WC run on NiNa3O2 (P42/mnm, No. 136), non-spin-polarized (remark: doubtful: the average over energy may be far from the value at the Fermi level itself, and can even change the other way) finished: density of states within about 0.4 eV of the Fermi energy = 0.929 states/eV per atom
LAK run on Hf5S2Se6Te2 (P3m1, No. 156) finished: density of states within about 0.4 eV of the Fermi energy = 0.169 states/eV per atom
GGA-PBEsol run on V7Cr6 (R-3m), +4.5% biaxial strain in the (0001) plane, other dimensions held (remark: doubtful: the average over energy may be far from the value at the Fermi level itself, and can even change the other way) finished: density of states within about 0.4 eV of the Fermi energy = 1.107 states/eV per atom
HSE06 run on Ga4InHgSe8 (P-42m, No. 111) finished: density of states within about 0.4 eV of the Fermi energy = 0.252 states/eV per atom
r²SCAN run on HfPd6Al (Cmmm), Cmmm order finished: density of states within about 0.4 eV of the Fermi energy = 0.440 states/eV per atom, E − E(P4/mmm ordering) = 15.76 meV/atom
GGA-PBEsol run on PdSe2 (Pa-3, No. 205), 2 GPa finished: density of states within about 0.4 eV of the Fermi energy = 0.561 states/eV per atom
GGA-PBEsol run on GaRu3Ge2 (P-6m2, No. 187) finished: density of states within about 0.4 eV of the Fermi energy = 1.201 states/eV per atom, total energy with respect to the P6/mmm configuration with 60% unlike-atom pairs = 82.20 meV/atom
r²SCAN run on TiTa3Si2C6 (P3m1) finished: density of states within about 0.4 eV of the Fermi energy = 0.235 states/eV per atom
r2SCAN-L run on Sr3Fe2PbO9 (P-3m1) finished: density of states within about 0.4 eV of the Fermi energy = 0.208 states/eV per atom, spin polarisation near the Fermi level = -12.74 %, max. atomic spin moment ms = 3.181 Bohr magnetons
r²SCAN run on Al6Ag5 (Immm, No. 71) finished: density of states within about 0.4 eV of the Fermi energy = 0.306 states/eV per atom
r2SCAN-L run on Ir7Ti5 (P-3m1, No. 164), using the Ti5Co7 cell parameters finished: density of states within about 0.4 eV of the Fermi energy = 0.871 states/eV per atom
mBEEF run on Co4Zr3Ge2Si2 (Immm, No. 71) finished: density of states within about 0.4 eV of the Fermi energy = 0.607 states/eV per atom
LDA run on Sn3Ta2Te10 (P-3m1, No. 164), biaxially strained by +3% in the (0001) plane finished: density of states within about 0.4 eV of the Fermi energy = 0.609 states/eV per atom
GGA-PBEsol run on Fe3Mn8Nb (P3m1, No. 156) (remark: doubtful) finished: density of states within about 0.4 eV of the Fermi energy = 1.278 states/eV per atom, spin polarisation near the Fermi level = -3.73 %, max. atomic spin moment ms = 1.920 Bohr magnetons
r²SCAN run on Ti3Y5N8 (R-3m, No. 166), uniaxial strain ∥ [1-100]: -0.8% finished: density of states within about 0.4 eV of the Fermi energy = 0.274 states/eV per atom, strain energy per atom = 0.855 meV/atom, uniaxial stress (tension positive) = -2.783 GPa
rev-vdW-DF2 run on AgC2Se2O6F6 (P-1, No. 2) finished: density of states within about 0.4 eV of the Fermi energy = 0.162 states/eV per atom
GGA-PBEsol run on U3O8 (P-31m, No. 162), shear strain of +1.8% between the [1-100] and [11-20] directions (remark: doubtful) finished: density of states within about 0.4 eV of the Fermi energy = 1.004 states/eV per atom, spin polarisation near the Fermi level = 62.73 %
r²SCAN run on Sn6Cu3Ag2Pd (P3m1, No. 156) finished: density of states within about 0.4 eV of the Fermi energy = 0.347 states/eV per atom
r²SCAN run on Ag5Co6Ir (Cmmm, No. 65) finished: density of states within about 0.4 eV of the Fermi energy = 0.632 states/eV per atom, spin polarisation near the Fermi level = -59.13 %, max. atomic spin moment ms = 2.072 Bohr magnetons
GGA-PBEsol run on WScO4 (I41/a, No. 88) (remark: doubtful: the average over energy may be far from the value at the Fermi level itself, and can even change the other way) finished: density of states within about 0.4 eV of the Fermi energy = 0.573 states/eV per atom
GGA-PBEsol run on CoCu6Al7 (P2/m) finished: density of states within about 0.4 eV of the Fermi energy = 0.256 states/eV per atom
HSE03 run on Sn3In5AuCo3 (Cm, No. 8) finished: density of states within about 0.4 eV of the Fermi energy = 0.466 states/eV per atom
r²SCAN run on Pd10SeS7 (P1, No. 1) finished: density of states within about 0.4 eV of the Fermi energy = 0.418 states/eV per atom
MS0 run on Sc5MnPd4 (P4/mmm), spins alternating (001) planes finished: density of states within about 0.4 eV of the Fermi energy = 0.725 states/eV per atom